First-principles data

GGA-PBEsol predicts that Au3Cu (No. 65) has a cell parameter a of 4.067 Å, a lattice constant b of 4.071 Å, a c-axis length of 7.540 Å, a density of 17.41 g/cm^3, an average nearest-neighbor distance of 2.709 Å and an average bond length from Cu to its 12 closest atoms of 2.728 Å.
HSE gives a neutral vacancy on the Cd sublattice (V_Cd) (site 1 of 2) in Cd2Hg2ZnS5 (No. 8) (50-atom supercell) (remark: doubtful: the run may have ended in a false, metastable or unconverged electronic or spin state) a calculated largest spacing between adjacent energy levels near the Fermi level of 1.508 eV and a calculated energy gap between occupied and unoccupied states of 0.000 eV.